{"compound": "MoNi3Si5", "space_group": "P3m1", "method": "PET-OMat-S (machine-learned potential)", "lowest q = 0 optical phonon frequency ν_opt (minus sign if imaginary) [cm-1]": 75.32}
{"compound": "C7H6ClN3O4S2", "space_group": "P1", "system": "+1% biaxial strain in the (001) plane", "method": "DFT (LDA)", "computed min. direct gap [eV]": 3.461}
{"compound": "Pt5Ni4Cu", "space_group": "P4/mmm", "method": "DFT-PBEsol", "total magnetic moment per atom [μ_B/atom]": 0.38}
{"compound": "W3Ag2Ni", "space_group": "P4/mmm", "method": "DFT-HSE06", "mean density of states in a window of roughly ±0.2 eV centred on EF [states/eV per atom]": 0.595, "Voigt–Reuss–Hill shear modulus [GPa]": 69.06, "Hill-averaged Young's modulus [GPa]": 187.8, "elastic stiffness constant C11 [GPa]": 439.9, "elastic stiffness constant C12 [GPa]": 126.1, "elastic stiffness constant C13 [GPa]": 151.0}
{"compound": "C4H5NO3", "space_group": "P212121", "method": "evGW0@r2SCAN", "computed band gap [eV]": 8.02}
{"compound": "Al5PSb4", "space_group": "R3m", "method": "r2SCAN+rVV10", "computed band gap [eV]": 0.65}
{"compound": "ordered Sn1.5Si2.5C3", "space_group": "R3m", "method": "OFR2", "remark": "doubtful: it includes the strain energy of another functional's geometry", "formation energy from the elements [eV atom⁻¹]": 0.72}
{"compound": "Rb3NbO4", "space_group": "I-42m", "system": "+4.5% biaxial strain in the (100) plane", "method": "GW (G0W0 from PBEsol)", "computed min. direct gap [eV]": 4.936}
{"compound": "C16H11BrO", "space_group": "P21/c", "system": "at 1 GPa", "method": "r2SCAN+D3(BJ)-ATM", "hole conductivity effective mass (directional harmonic mean) [m_e]": 3.568}
{"compound": "Sr2MnO3", "space_group": "C2/c", "system": "-1% biaxial strain in the (001) plane", "method": "DFT-r2SCAN", "remark": "not the ground state", "electron effective mass [m_e]": 0.75}
{"compound": "Ca4PdO6", "space_group": "R-3c", "method": "mBJ", "electron effective mass [m_e]": 1.82}
{"compound": "C6H10Cl4N4Pt", "space_group": "P-1", "system": "at 1.5 GPa", "method": "optB88-vdW", "electron effective mass [m_e]": 2.37}
{"compound": "keatite (SiO2)", "system": "-1.5% uniaxial strain along [001]", "method": "DFT-PBEsol", "electron effective mass [m_e]": 0.53, "observed": "SiO2 (amorphous): electron mass = 0.5 m_e (film, tunnelling effective mass, thermally grown thin oxide, Fowler-Nordheim tunnelling)"}
{"compound": "InSbS", "space_group": "C2/m", "method": "TASK", "hole conductivity effective mass (directional harmonic mean) [m_e]": 0.686}
{"compound": "La3Ni2Sn7", "space_group": "Cmmm", "system": "-2.4% uniaxial strain along [010], other dimensions held", "method": "DFT-PBEsol", "remark": "doubtful", "E_strain [meV per atom]": 6.762}
{"compound": "IrBiSe", "space_group": "P213", "method": "DFT-HSE06", "computed band gap [eV]": 1.23}
{"compound": "FeWSe4", "space_group": "P2/c", "method": "DFT-PBEsol", "mean atomic volume [Å³ per atom]": 18.0}
{"compound": "Mn4FeRu3Ni4Ga4", "space_group": "P-43m", "system": "+1.5% uniaxial strain along [111], other dimensions held", "method": "DFT-HSE06", "mean density of states in a window of roughly ±0.4 eV centred on EF [states/eV per atom]": 0.336, "spin polarization near the Fermi level [%]": 9.30, "highest spin moment of any atom [μB]": 3.986}
{"compound": "ordered Mo0.5W0.5O3", "space_group": "P4mm", "system": "-2.4% uniaxial strain along [110]", "method": "DFT-PBEsol", "mean atomic volume [Å³ per atom]": 13.8}
{"compound": "ordered SnSe0.625S0.125Te0.25", "space_group": "F222", "method": "DFT-r2SCAN", "mean atomic volume [Å³ per atom]": 28.2}
{"compound": "TiCu3", "space_group": "Pm-3m", "method": "r2SCAN+rVV10", "formation energy from the elements [eV atom⁻¹]": 0.12}
{"compound": "CCl2F3I", "space_group": "Cmce", "system": "+1.2% uniaxial strain along [001]", "method": "HSE06+D3(BJ)", "computed band gap [eV]": 3.30}
{"compound": "NiCrSb2", "space_group": "P63/mmc", "system": "on the lattice of NiWSb2", "method": "DFT-r2SCAN", "mean density of states in a window of roughly ±0.2 eV centred on EF [states/eV per atom]": 0.524, "spin polarization near the Fermi level [%]": -19.57, "Voigt–Reuss–Hill shear modulus [GPa]": 34.30, "Hill-averaged Young's modulus [GPa]": 91.27, "elastic stiffness constant C11 [GPa]": 114.3, "elastic stiffness constant C12 [GPa]": 65.06}
{"compound": "wurtzite InAs", "space_group": "P63mc", "method": "DFT-r2SCAN", "lattice constant a [Å]": 4.311, "cell parameter along the c axis [Å]": 7.083, "density ρ [g/cm³]": 5.527, "⟨dNN⟩ [Å]": 2.643, "shortest bond length from As to its first coordination sphere [Å]": 2.643, "d_max from As to its first coordination shell [Å]": 2.652, "observed": "a = 4.274 Å (wurtzite); InAs (F-43m): density = 5.68 g/cm³ (300 K)"}